Within r2SCAN, a Ga atom (bonded to 4 O; 3.74 Å from the defect) at an O vacancy (charge 0; the missing O was bonded to 2 In and 2 Zn; nearest metals Zn at 1.7 Å, In at 2.2 Å, In at 2.6 Å, Zn at 3.0 Å and Ga at 3.1 Å) in amorphous multicomponent oxide with In, Ga and Zn cations in a mole ratio of 1:1:2 (remark: not checked against measurements; a learned potential made the glass; with the core hole its sign may differ) is found to have an initial-state chemical shift of the Ga 1s binding energy from its mean in the defect-free film of -0.03 eV and a ΔE$_{B}$(Ga 1s, initial state) with respect to the same site in the defect-free cell of 0.14 eV.
A Ga atom (bonded to 4 O; 3.85 Å from the defect) at an O vacancy (charge 0; the missing O was bonded to 2 Ga and 1 Zn; nearest metals Ga at 1.5 Å, Ga at 1.8 Å, Zn at 2.7 Å, Ga at 3.4 Å and Zn at 3.5 Å) in amorphous multicomponent oxide with In, Ga and Zn cations in a mole ratio of 1:3:2 was studied in r2SCAN (remark: not checked against measurements; a learned potential made the glass; with the core hole its sign may differ), where its initial-state chemical shift of the Ga 1s binding energy from its mean in the defect-free film equals 0.17 eV and its ΔE$_{B}$(Ga 1s, initial state) with respect to the same site in the defect-free cell equals 0.07 eV.
A Ga atom (bonded to 4 O; 3.85 Å from the defect) (the higher in shift of 2 such) at interstitial H (charge +1; as a hydroxyl; nearest metals Ga at 2.5 Å, Ga at 2.5 Å, Zn at 2.6 Å, Zn at 2.9 Å and Ga at 3.1 Å) in Ga-Zn-O in the amorphous phase (Ga:Zn at. ratio 5:1) was studied in r2SCAN (remark: not checked against measurements; a learned potential made the glass; without the cell's charged background, about 0.2 eV higher per unit of positive charge; with the core hole its sign may differ), where its initial-state chemical shift of the Ga 1s binding energy from its mean in the defect-free film equals -0.07 eV and its ΔE$_{B}$(Ga 1s, initial state) with respect to the same site in the defect-free cell equals 0.18 eV.
A Ga atom (bonded to 4 O; 3.55 Å from the defect) at interstitial H (charge +1; as a hydroxyl; nearest metals Zn at 2.4 Å, In at 2.6 Å, In at 2.7 Å, Zn at 2.9 Å and Zn at 3.0 Å) in InGaZnO$_{4}$ quenched into the amorphous state at 3 K ps⁻¹ was studied in r2SCAN (remark: not checked against measurements; a learned potential made the glass; without the cell's charged background, about 0.2 eV higher per unit of positive charge; with the core hole its sign may differ), where its initial-state chemical shift of the Ga 1s binding energy from its mean in the defect-free film equals 0.11 eV and its ΔE$_{B}$(Ga 1s, initial state) with respect to the same site in the defect-free cell equals 0.30 eV.
Within r2SCAN, a Ga atom (bonded to 4 O; to 5 O without the defect; 2.19 Å from the defect) at an O vacancy holding two H (charge +2; as one H on metal and a hydroxyl; the missing O was bonded to 1 In, 2 Ga and 1 Zn; nearest metals Ga at 1.7 Å, Ga at 2.2 Å, In at 2.4 Å, Zn at 2.5 Å and Zn at 3.6 Å) in amorphous multicomponent oxide with In, Ga and Zn cations in a mole ratio of 1:2:1 (remark: not checked against measurements; a learned potential made the glass; without the cell's charged background, about 0.2 eV higher per unit of positive charge; with the core hole its sign may differ) is found to have an initial-state chemical shift of the Ga 1s binding energy from its mean in the defect-free film of 0.10 eV and a ΔE$_{B}$(Ga 1s, initial state) with respect to the same site in the defect-free cell of 0.19 eV.
A Ga atom (bonded to 4 O; 3.06 Å from the defect) at an O vacancy holding one H (charge -1; as H on metal; the missing O was bonded to 1 In and 2 Zn; nearest metals Zn at 1.9 Å, Zn at 1.9 Å, In at 2.5 Å, Zn at 3.0 Å and Ga at 3.1 Å) in amorphous multicomponent oxide with In, Ga and Zn cations in a mole ratio of 1:1:4 was studied in r2SCAN (remark: not checked against measurements; a learned potential made the glass; metals trap two of the electrons, and in HSE06 such forms are almost never as stable as charge +1; includes a lasting rearrangement of the glass; without the cell's charged background, about 0.2 eV higher per unit of positive charge; with the core hole its sign may differ), where its initial-state chemical shift of the Ga 1s binding energy from its mean in the defect-free film equals 0.13 eV and its ΔE$_{B}$(Ga 1s, initial state) with respect to the same site in the defect-free cell equals 0.04 eV.
Within r2SCAN, a Ga atom (bonded to 4 O; 3.71 Å from the defect) at interstitial H (charge -1; as H on metal; nearest metals In at 1.9 Å, In at 1.9 Å, Zn at 3.5 Å, Zn at 3.5 Å and In at 3.6 Å) in amorphous multicomponent oxide with In, Ga and Zn cations in a mole ratio of 4:2:3 (remark: not checked against measurements; a learned potential made the glass; usually not the lowest form at this charge; includes a lasting rearrangement of the glass; without the cell's charged background, about 0.2 eV higher per unit of positive charge; with the core hole its sign may differ) is found to have an initial-state chemical shift of the Ga 1s binding energy from its mean in the defect-free film of -0.10 eV and a ΔE$_{B}$(Ga 1s, initial state) with respect to the same site in the defect-free cell of 0.01 eV.
Within r2SCAN, a Ga atom (bonded to 5 O; 3.94 Å from the defect) at an O vacancy holding two H (charge 0; as two H on metals; the missing O was bonded to 3 Ga; nearest metals Ga at 1.6 Å, Ga at 1.8 Å, Ga at 2.7 Å, Ga at 2.8 Å and Ga at 3.4 Å) in Ga$_{2}$O$_{3}$ (amorphous) (remark: not checked against measurements; a learned potential made the glass; with the core hole its sign may differ) is found to have an initial-state chemical shift of the Ga 1s binding energy from its mean in the defect-free film of 0.77 eV and a ΔE$_{B}$(Ga 1s, initial state) with respect to the same site in the defect-free cell of -0.15 eV.